Simulation summary

bare bixbyite Y2O3(111), surface Y atom (bonded to 5 O, and to S of the adsorbate; 0.9 Å below the adsorbate-free surface's top heavy atom; one of 3 alike) beside reacted EtSH (split into C2H5S (on Y) and H (on O)), coverage 0.52 per nm²; r²SCAN+rVV10 (remark: other products may be lower); shortest Y–O bond: 2.18 angstrom; longest Y–O bond: 2.37 angstrom; substrate–adsorbate bond distance d(Y–S): 2.92 angstrom